At the r2SCAN level, a regular Si-Si bond near the interface of SiO2 on Si(001) under 1.5% biaxial compression (1.5 Å into the Si from interface 1, at a site bonded to 1 O + 3 Si, Fermi level at the VBM of Si) (remark: one site in one model; not checked against measurements) shows a formation energy from the neutral site as built (charge +2) of 1.65 eV.
According to ωB97M-V//ωB97X-D3(BJ), the gas-phase dissociation IrH(chd) → Ir(chd) + H (chd: 1,3-cyclohexadiene) (remark: not checked against measurements) has a bond dissociation energy at 0 K of 3.81 eV.
At the r2SCAN+rVV10 level, a free-standing (110) slab of tetragonal (P42/nmc) HfO2 with 8 cation layers (2 oxygen per 26 Å² of each face exchanged for 2 fluorine apiece, indices for lattice parameters 3.6, 3.6 and 5.2 Å) (remark: not checked against measurements; it may have no barrier to the lower form; only metastable) shows a change from the bulk in the spacing between cation layers 1 and 2 (counted from the face with the higher vacuum level) of 6.7 %, a change from the bulk in the spacing between cation layers 2 and 3 (counted from the face with the higher vacuum level) of -6.4 %, a change from the bulk in the spacing between cation layers 3 and 4 (counted from the face with the higher vacuum level) of 6.3 %, a change from the bulk in the spacing between cation layers 4 and 5 (counted from the face with the higher vacuum level) of -2.4 %, a change from the bulk in the spacing between cation layers 5 and 6 (counted from the face with the higher vacuum level) of 0.5 % and a change from the bulk in the spacing between cation layers 6 and 7 (counted from the face with the higher vacuum level) of -1.9 %.
At the PBEsol level, ZrO2 (Pca2₁) ((001) film, in-plane biaxial strain +3%, best (lowest) unconstrained path found for reversing P in 32 f.u.) (remark: not checked against measurements; the path passes a structure below both polar states; its saddle is one of uniform reversal) shows a switching barrier of 8.7 meV per formula unit.
At the r2SCAN level, an O atom (bonded to 2 In and 2 Ga; to 3 In and 1 Ga without the defect; 3.01 Å from the defect) at an O vacancy holding one H (charge -1; as H on metal; the missing O was bonded to 2 In, 1 Ga and 1 Zn; nearest metals Zn at 1.6 Å, In at 2.0 Å, In at 2.7 Å, Ga at 3.3 Å and Zn at 3.4 Å) in a-InGaZnO4 (low density, 5.53 g/cc) (remark: not checked against measurements; a learned potential made the glass; metals trap two of the electrons, and in HSE06 such forms are almost never as stable as charge +1; includes a lasting rearrangement of the glass; without the cell's charged background, about 0.2 eV higher per unit of positive charge; with the core hole its sign may differ) shows an initial-state O 1s binding-energy shift (relative to its element's mean in the defect-free film) of 0.12 eV and an initial-state O 1s binding-energy shift (relative to the same atom without the defect) of 0.19 eV.
At the LAK on r2SCAN geometries level, an O atom (bonded to 4 In; 3.93 Å from the defect) at an O vacancy (charge +2; the missing O was bonded to 1 In and 2 Ga; nearest metals Ga at 2.0 Å, In at 2.1 Å, Ga at 2.3 Å, Zn at 2.7 Å and In at 3.4 Å) in a-InGaZnO (In:Ga:Zn = 3:1:1) (remark: such values missed their lab check; a learned potential made the glass) shows a quadrupole coupling C_Q of ¹⁷O of -1.80 MHz.
According to r2SCAN+rVV10, polar orthorhombic Hf0.5Zr0.5O2 whose cation sites are 3.12% Y and 3.12% Sc, with 1.56% of the O sites vacant to compensate (mechanically free, single Hf15Zr15YScO63 SQS, monodomain, long axis as 1, polarization as 3, sign of P taken from the fluorite reference) has a clamped-ion piezoelectric constant e33 of 0.60 C/m², an internal-strain part of the piezoelectric constant e33 of -1.95 C/m² and a clamped-ion elastic constant C33 of 432 GPa.
At the r2SCAN+rVV10 on r2SCAN geometries level, an extra Ga atom in hydrogenated amorphous silicon carbide (SiC:H) with 42% H (average of the lowest-energy sites of the cells) (remark: not checked against measurements; the glass is a bond-switching model) shows a transition level above valence band (+1/0) of 1.13 eV.